{"compound": "AlB2", "space_group": "P6/mmm", "system": "uniaxially strained by +2% along [11-20]", "method": "HSE12s", "calculated electronic band gap [eV]": 0.00}
{"compound": "V2MoO8", "space_group": "Cmm2", "method": "DFT-HSE06", "calculated electronic band gap [eV]": 2.06}
{"compound": "TlUF6", "space_group": "R-3", "method": "PBEsol+U", "calculated electronic band gap [eV]": 3.62}
{"compound": "Sr2Ag2PSb", "space_group": "P-6m2", "system": "under 1 GPa", "method": "DFT (LDA)", "calculated electronic band gap [eV]": 0.00}
{"compound": "TiW2Re4", "space_group": "I4mm", "method": "PBEsol+DMFT", "calculated electronic band gap [eV]": 0.00}
{"compound": "AsCl3", "space_group": "P21/c", "system": "at 8 GPa", "method": "evGW0@PBEsol", "calculated electronic band gap [eV]": 4.19}
{"compound": "InAlPBi", "space_group": "P3m1", "method": "DFT-HSE06", "calculated electronic band gap [eV]": 0.00}
{"compound": "W2Ti", "space_group": "Cmcm", "method": "DFT-HSE06", "calculated electronic band gap [eV]": 0.00}
{"compound": "C2H2N2O", "space_group": "Pnma", "method": "B1WC", "calculated electronic band gap [eV]": 5.35}
{"compound": "Sn2GeSeTe2", "space_group": "P3m1", "system": "(0001) plane strained biaxially by -2%", "method": "DFT (LDA)", "remark": "doubtful: the gap is so narrow that the bands may be crossed or inverted", "calculated electronic band gap [eV]": 0.08}
{"compound": "Ge2S3H2", "space_group": "R-3", "system": "+0.75% biaxial strain in the (0001) plane", "method": "MN12-SX", "calculated electronic band gap [eV]": 3.22}
{"compound": "Hf3PtS8", "space_group": "P-3m1", "method": "rev-vdW-DF2", "calculated electronic band gap [eV]": 0.67}